{"formula": "RhSi", "sg": "Pnma", "case": "free-standing 1.06 nm diameter [010] nanowire, 20 atoms per repeat, as Rh10Si10", "xc": "r²SCAN", "remark": "this method missed its lab check on elements' work functions; partly reconstructed from the ideal cut", "work function [eV]": 4.47}